trigonal Hf₄S₇Se in No. 156, arsenic substituting for sulfur (As_S) (site 2 of 3), 1 of 21 replaced by PET-OMat-S+D3(BJ) (machine-learned potential) => substitution energy 2.82 eV
orthorhombic Sr₂HfO₄ in No. 55, barium substituting for strontium (Ba_Sr), 1 of 8 replaced by MACE-MPA-0 (machine-learned potential) => substitution energy 0.80 eV
tetragonal WMoO₆ in No. 99, niobium substituting for molybdenum (Nb_Mo), 1 of 4 replaced by GGA-PBE => substitution energy -0.82 eV
cubic K₂Sn₂O₃ in No. 199, germanium substituting for tin (Ge_Sn), 1 of 8 replaced by GGA-PBEsol => substitution energy -0.08 eV
A15 Nb₃Ga, hafnium substituting for niobium (Hf_Nb), 1 of 24 replaced by GGA-PBE => substitution energy 0.02 eV
SrAl4 in I4/mmm, Cs substituting for Sr, 1 in 5 by revPBE (remark: doubtful: it includes the strain energy of another functional's geometry) => substitution energy 1.98 eV
tetragonal Li₅GaN₂Te in No. 123, chlorine substituting for tellurium (Cl_Te), 1 of 4 replaced by SevenNet-0 (machine-learned potential) => substitution energy -1.58 eV
tetragonal Ti₂CN in No. 123, germanium substituting for carbon (Ge_C), 1 of 8 replaced by GGA-PBEsol => substitution energy 4.33 eV
trigonal BaSr₂Ti₃O₉ in No. 164, chlorine substituting for oxygen (Cl_O) (site 2 of 2), 1 of 18 replaced by MACE-MPA-0 (machine-learned potential) => substitution energy 2.72 eV
rhombohedral Pt₂Bi₃Sb in No. 148, aluminum substituting for antimony (Al_Sb), 1 of 4 replaced by GGA-PBE (remark: doubtful: it includes the strain energy of another functional's geometry) => substitution energy 0.52 eV
willemite-II trisilicon tetranitride, gallium substituting for silicon (Ga_Si), 1 of 12 replaced by GGA-PBEsol => substitution energy 3.08 eV
trigonal gallium(III) arsenide in No. 156, germanium substituting for gallium (Ge_Ga), 1 of 18 replaced by PET-OMat-S (machine-learned potential) => substitution energy 0.93 eV
trigonal TaWSSe₃ in No. 156, niobium substituting for tantalum (Nb_Ta), 1 of 4 replaced by r²SCAN+D3(BJ)-ATM (remark: doubtful: it includes the strain energy of another functional's geometry) => substitution energy -0.10 eV
Fe6Al2C in P4/mmm, Co substituting for Fe (14-fold site), 1 in 24 by SevenNet-l3i5 (machine-learned potential) => substitution energy -0.17 eV
tetragonal RuAl₂ in No. 123, germanium substituting for aluminum (Ge_Al), 1 of 16 replaced by GGA-PBEsol => substitution energy 0.50 eV
rock-salt zirconium mononitride, carbon substituting for nitrogen (C_N), 1 of 16 replaced by r²SCAN (remark: doubtful) => substitution energy 1.34 eV
PbSi5 in P3m1, Al substituting for Pb, 1 in 4 by r²SCAN => substitution energy -1.11 eV
GeSi5N8 in Pm, Ga substituting for Si (site 3 of 5), 1 in 10 by GGA-PBEsol => substitution energy 3.38 eV
orthorhombic lead difluoride in No. 71, copper substituting for lead (Cu_Pb), 1-in-8 doping, with +1.6% equibiaxial strain parallel to (110) by MACE-MPA-0 (machine-learned potential) => substitution energy 3.39 eV
monoclinic Sn₂Ge₅Si₅ in No. 6, phosphorus substituting for silicon (P_Si) (site 3 of 5), 1 of 10 replaced by PET-OMat-S (machine-learned potential) => substitution energy -0.25 eV
rhombohedral ScBi₂GaO₆ in No. 146, germanium substituting for bismuth (Ge_Bi) (site 1 of 2), 1 of 8 replaced by LDA (remark: doubtful: it includes the strain energy of another functional's geometry) => substitution energy 0.81 eV
MoSi2-type Hf2Cu in I4/mmm, Co substituting for Cu, under -0.8% of biaxial strain in the (001) plane, 1 in 9 by SevenNet-0 (machine-learned potential) => substitution energy -0.16 eV
rhombohedral Al₇P₂As₅ in No. 160, sulfur substituting for arsenic (S_As) (site 4 of 5), 1 of 15 replaced by GGA-PBE => substitution energy 0.30 eV
TaNb3Sb4 in Cm, Zr substituting for Nb (site 2 of 4), 1 in 12 by r²SCAN (remark: doubtful: it includes the strain energy of another functional's geometry) => substitution energy -0.98 eV
wurtzite zinc telluride, arsenic substituting for tellurium (As_Te), 1 of 18 replaced by LDA (remark: doubtful: it includes the strain energy of another functional's geometry) => substitution energy 1.00 eV
Cr3TaCN3 in P3m1, Si substituting for C, 1 in 4 by MACE-MPA-0 (machine-learned potential) => substitution energy 1.54 eV
CsKF2 in P4/mmm, Tl substituting for Cs, 1 in 8 by PET-OMat-S+D3(BJ) (machine-learned potential) => substitution energy 1.83 eV
tetragonal PtPd₂NiSi₂ in No. 115, gold substituting for platinum (Au_Pt), 1 of 4 replaced by BLYP (remark: doubtful: it includes the strain energy of another functional's geometry) => substitution energy 1.45 eV
MoSeTe in P-6m2, Sb substituting for Te, 1 in 8 by optB88-vdW (remark: doubtful: it includes the strain energy of another functional's geometry) => substitution energy 1.03 eV
monoclinic Al₈Se₇S in No. 6, antimony substituting for selenium (Sb_Se) (site 5 of 7), 1 of 14 replaced by r²SCAN+D3(BJ) => substitution energy 3.04 eV
hexagonal Mo₂S₃Te in No. 187, arsenic substituting for tellurium (As_Te), 1 of 6 replaced by PBE+D3(BJ) => substitution energy -0.03 eV
monoclinic SiGeN₂O in No. 4, indium substituting for germanium (In_Ge), 1 of 6 replaced by GGA-PBE => substitution energy 2.76 eV